Computed values

Compound & Symmetry & Functional & Result \\
\hline
Rb3Ru2Cl9 & No. 194 & r2SCAN + spin-orbit coupling & magnitude of the valence-band spin splitting 0.00 meV; k-linear spin-splitting coefficient of the valence band 0.00 eV Å; conduction-band spin splitting 0.00 meV; coefficient α of the linear-in-k spin splitting in the conduction band 0.00 eV Å \\
Fr2KTlCl6 & No. 225 & r2SCAN + spin-orbit coupling & magnitude of the valence-band spin splitting 0.00 meV; k-linear spin-splitting coefficient of the valence band 0.00 eV Å; conduction-band spin splitting 0.00 meV; coefficient α of the linear-in-k spin splitting in the conduction band 0.00 eV Å \\
RbAg3S2 & C2/m & r2SCAN + spin-orbit coupling & magnitude of the valence-band spin splitting 0.00 meV; k-linear spin-splitting coefficient of the valence band 0.00 eV Å; conduction-band spin splitting 0.00 meV; coefficient α of the linear-in-k spin splitting in the conduction band 0.00 eV Å \\
KSc(SeO3)2 & No. 186 & r2SCAN + spin-orbit coupling & magnitude of the valence-band spin splitting 0.00 meV; conduction-band spin splitting 0.00 meV \\
Sr3Al2N4 & No. 52 & r2SCAN + spin-orbit coupling & magnitude of the valence-band spin splitting 0.00 meV; k-linear spin-splitting coefficient of the valence band 0.00 eV Å; conduction-band spin splitting 0.00 meV; coefficient α of the linear-in-k spin splitting in the conduction band 0.00 eV Å \\
K2AgGeBr5 & No. 36 & r2SCAN + spin-orbit coupling & magnitude of the valence-band spin splitting 0.00 meV; k-linear spin-splitting coefficient of the valence band 0.12 eV Å; conduction-band spin splitting 4 meV \\
TlZrTaO6 & No. 102 & r2SCAN + spin-orbit coupling & magnitude of the valence-band spin splitting 0.00 meV; conduction-band spin splitting 0.00 meV \\
KLaSiS4 & No. 4 & r2SCAN + spin-orbit coupling & magnitude of the valence-band spin splitting 0.00 meV; conduction-band spin splitting 1 meV \\
C12H16O7 & No. 2 & r2SCAN + spin-orbit coupling & magnitude of the valence-band spin splitting 0.00 meV; k-linear spin-splitting coefficient of the valence band 0.00 eV Å; conduction-band spin splitting 0.00 meV; coefficient α of the linear-in-k spin splitting in the conduction band 0.00 eV Å \\
Rb12O5F2 & No. 12 & r2SCAN + spin-orbit coupling & magnitude of the valence-band spin splitting 0.00 meV; k-linear spin-splitting coefficient of the valence band 0.00 eV Å; conduction-band spin splitting 0.00 meV; coefficient α of the linear-in-k spin splitting in the conduction band 0.00 eV Å \\
Tl2AgAlCl6 & P-3m1 & r2SCAN + spin-orbit coupling & magnitude of the valence-band spin splitting 0.00 meV; k-linear spin-splitting coefficient of the valence band 0.00 eV Å; conduction-band spin splitting 0.00 meV; coefficient α of the linear-in-k spin splitting in the conduction band 0.00 eV Å \\
LaPaSi2O8 & No. 119 & r2SCAN + spin-orbit coupling & magnitude of the valence-band spin splitting 0.00 meV; conduction-band spin splitting 37 meV \\
BNH2Br2 & No. 36 & r2SCAN + spin-orbit coupling & magnitude of the valence-band spin splitting 0.00 meV; conduction-band spin splitting 0.00 meV \\
CdAl2Se2S2 & C2 & r2SCAN + spin-orbit coupling & magnitude of the valence-band spin splitting 16 meV; k-linear spin-splitting coefficient of the valence band 0.17 eV Å; conduction-band spin splitting 0.00 meV; coefficient α of the linear-in-k spin splitting in the conduction band 0.10 eV Å \\
C2H5AgN2O5 & No. 14 & r2SCAN + spin-orbit coupling & magnitude of the valence-band spin splitting 0.00 meV; k-linear spin-splitting coefficient of the valence band 0.00 eV Å; conduction-band spin splitting 0.00 meV; coefficient α of the linear-in-k spin splitting in the conduction band 0.00 eV Å \\
Sr5Te4S & No. 139 & r2SCAN + spin-orbit coupling & magnitude of the valence-band spin splitting 0.00 meV; k-linear spin-splitting coefficient of the valence band 0.00 eV Å; conduction-band spin splitting 0.00 meV; coefficient α of the linear-in-k spin splitting in the conduction band 0.00 eV Å \\
C44H22F4N4 & No. 2 & r2SCAN + spin-orbit coupling & magnitude of the valence-band spin splitting 0.00 meV; k-linear spin-splitting coefficient of the valence band 0.00 eV Å; conduction-band spin splitting 0.00 meV; coefficient α of the linear-in-k spin splitting in the conduction band 0.00 eV Å \\
Y2Cu2O2TeSe & No. 99 & r2SCAN + spin-orbit coupling & magnitude of the valence-band spin splitting 0.00 meV; k-linear spin-splitting coefficient of the valence band 0.05 eV Å; conduction-band spin splitting 0.00 meV; coefficient α of the linear-in-k spin splitting in the conduction band 0.14 eV Å \\
In4SnSe4 & No. 205 & r2SCAN + spin-orbit coupling & magnitude of the valence-band spin splitting 0.00 meV; k-linear spin-splitting coefficient of the valence band 0.00 eV Å; conduction-band spin splitting 0.00 meV; coefficient α of the linear-in-k spin splitting in the conduction band 0.00 eV Å \\
Be2GeSiN4 & No. 82 & r2SCAN + spin-orbit coupling & magnitude of the valence-band spin splitting 0.00 meV; conduction-band spin splitting 0.00 meV \\
CsRb5Cl6 & No. 12 & r2SCAN + spin-orbit coupling & magnitude of the valence-band spin splitting 0.00 meV; k-linear spin-splitting coefficient of the valence band 0.00 eV Å; conduction-band spin splitting 0.00 meV; coefficient α of the linear-in-k spin splitting in the conduction band 0.00 eV Å \\
Cs2Mo7O22 & C2/c & r2SCAN + spin-orbit coupling & magnitude of the valence-band spin splitting 0.00 meV; k-linear spin-splitting coefficient of the valence band 0.00 eV Å; conduction-band spin splitting 0.00 meV; coefficient α of the linear-in-k spin splitting in the conduction band 0.00 eV Å \\
Sr2CuO2Cl & No. 166 & r2SCAN + spin-orbit coupling & magnitude of the valence-band spin splitting 0.00 meV; k-linear spin-splitting coefficient of the valence band 0.00 eV Å; conduction-band spin splitting 0.00 meV; coefficient α of the linear-in-k spin splitting in the conduction band 0.00 eV Å \\
Sr3MoN4 & C2/c & r2SCAN + spin-orbit coupling & magnitude of the valence-band spin splitting 0.00 meV; k-linear spin-splitting coefficient of the valence band 0.00 eV Å; conduction-band spin splitting 0.00 meV; coefficient α of the linear-in-k spin splitting in the conduction band 0.00 eV Å \\